Computed values

HSEsol predicts that the (110) face of Ce2Ru2Al [Cmce, orthorhombic] (10.1 Å film) has a theoretical band gap of 0.00 eV. MS1 gives the (100) surface of K2HgSnSe4 [I-42m] (12.0 Å film) an E_vac − E_VBM of 5.72 eV. DD-RSH-CAM gives an As-on-Se substitution (As_Se) (site 1 of 3) in Cs2GeSe3 [C2/m, monoclinic] (1 in 18) a theoretical largest gap near EF of 2.752 eV, a theoretical energy separation between the highest filled and lowest empty states of 2.752 eV, a net spin magnetization integrated over the cell of 1 μB and a largest single-site spin moment (m_max) of 0.407 μB. r2SCAN gives the neutral He interstitial (He_i) in LaAgOSe [P4/nmm, tetragonal] (32-atom cell, from the pure elements) a ΔEf of 0.99 eV. r2SCAN+rVV10 predicts that a sheet of Sb6S4Se2Te3 [Cm] (2 layers) (remark: doubtful) has an E_vac − E_VBM of 4.84 eV. MS-PBEl gives GaAl5 [P-3m1] a density of states N(E) averaged over approximately EF ± 0.4 eV of 0.410 states/eV per atom. vdW-DF3-opt1 predicts that the (11-20) face of La3N2S [P-3m1, trigonal] (9.5 Å film) (remark: doubtful: it includes the strain energy of another functional's geometry) has a surface energy per unit area of 1.36 J/m². r2SCAN+SOC gives a neutral Al vacancy in TaCu2Al [P4/mmm] (32-atom cell) a density of states N(E) averaged over approximately EF ± 0.4 eV of 0.521 states/eV per atom. r2SCAN gives Sn substituting for In (site 4 of 4) in In6NP5 [Pmm2] (1 in 12) an a-axis length of 4.076 Å, a lattice parameter b of 12.35 Å, a lattice parameter c of 5.716 Å, an average bond length at the dopant site (4 nearest neighbors) of 2.534 Å and a volume change per atom of 0.796 %. PET-OMat-S (machine-learned potential) predicts that a neutral In-on-Cu antisite (In_Cu) (site 3 of 3) in MgCu9In2 [C2/m, monoclinic] (36-atom cell, from the pure elements) has a ΔEf of 0.26 eV. optPBE-vdW predicts that the (001) surface of CeGaO3 [Pnma] (8.1 Å film) has a work function Φ of 3.62 eV. PBEsol+SOC predicts that a 2D sheet of Cr2PdTe6 [P-31m, trigonal] (1 layer) has a work function Φ of 4.95 eV. r2SCAN gives a Sc-on-Ti substitution (Sc_Ti) in TiBi4 [C2/c, monoclinic] (1 in 6) (remark: doubtful: it includes the strain energy of another functional's geometry) a substitution energy of -0.12 eV. TPSSh gives CdZn3STe3 [Pmm2, orthorhombic] a theoretical band gap of 1.74 eV. PBEsol+DMFT gives an Ag-on-Ni substitution (Ag_Ni) in L10 NiPt [P4/mmm, tetragonal] (25% Ag) a maximum dynamically screened moment of a d shell in the paramagnetic state of 0.444 μB and a maximum instantaneous local moment of a d shell of 1.076 μB. r2SCAN+SOC gives Re substituting for Mg in AlB2-type MgB2 [P6/mmm] (1 in 24) a density of states N(E) averaged over approximately EF ± 0.4 eV of 0.209 states/eV per atom. PET-OMat-S (machine-learned potential) predicts that Cd2Zn4STeSe4 [Cm, monoclinic] has an aggregate shear-wave velocity VS of 2.063 km s⁻¹ and a θD from the mean sound velocity of 231.7 K. HSE06 predicts that the (010) face of SrCa5S6 [C2/m, monoclinic] (12.1 Å film) has a theoretical band gap of 3.07 eV. PBEsol predicts that a neutral Pd-on-Zn antisite (next to 2 Fe, 8 Pd and 2 Zn) in FePd6Zn5 [C2/m] (24-atom cell) has a density of states N(E) averaged over approximately EF ± 0.4 eV of 0.422 states/eV per atom, a spin polarization near the Fermi level of -42.57 %, a net spin magnetization integrated over the cell of 7.28 μB and a largest single-site spin moment (m_max) of 3.183 μB. HSE06 predicts that the (001) face of Ti5WRu6 [Immm, orthorhombic] (12.9 Å film) has a density of states N(E) averaged over approximately EF ± 0.2 eV of 0.503 states/eV per atom. LDA gives CaCu2As2 [Cmme] a density of states N(E) averaged over approximately EF ± 0.4 eV of 0.292 states/eV per atom. HISS predicts that the (11-20) face of CsAgTeCl6 [P312, trigonal] (3.5 Å film) (remark: doubtful: a missing or small moment may come from starting with too little spin, or none) has a theoretical band gap of 0.54 eV. HSE03 predicts that Co substituting for Pd in Pt6PdAl [P4/mmm] (1 in 4) has a density of states N(E) averaged over approximately EF ± 0.4 eV of 0.687 states/eV per atom, a spin polarization near the Fermi level of -2.61 %, a net spin magnetization integrated over the cell of 4.708 μB and a largest single-site spin moment (m_max) of 2.562 μB. PBEsol predicts that a neutral Zr vacancy (V_Zr) in Zr4As3 [I-43d, cubic] (28-atom cell, Zr-rich) has a ΔEf of 1.80 eV. r2SCAN gives a neutral Al vacancy (V_Al) (site 1 of 4) in In4Al4P5Sb3 [Pm, monoclinic] (64-atom cell, from the pure elements) (remark: doubtful) a ΔEf of 3.35 eV. PBEsol gives indium bismuthide (InBi) [P4/nmm, tetragonal] a density of states N(E) averaged over approximately EF ± 0.4 eV of 0.352 states/eV per atom. SCAN+rVV10 predicts that CdMgZnO3 [Cmc2_1, orthorhombic] has a mh* (harmonic average over directions) of 0.809 mₑ. r2SCAN gives the (101) surface of V5Se4 [I4/m] (6.2 Å film) a theoretical band gap of 0.00 eV. r2SCAN+D3(BJ) predicts that a sheet of BiSF [P3m1] (1 layer) (remark: doubtful) has an E_vac − E_VBM of 7.31 eV. PBEsol gives Pd8Zn3P2 [Cmmm, orthorhombic] a mean atomic volume of 14.9 Å³ per atom. PBEsol gives Ca4PdAg [P4/mmm, tetragonal] a density of states N(E) averaged over approximately EF ± 0.4 eV of 0.559 states/eV per atom. PBEsol+DMFT gives the (101) surface of MgZr3Co2 [P4/mmm] (5.9 Å film) a maximum dynamically screened moment of a d shell in the paramagnetic state of 0.173 μB, a maximum instantaneous local moment of a d shell of 1.459 μB and a quasiparticle mass enhancement 1/Z of 1.125.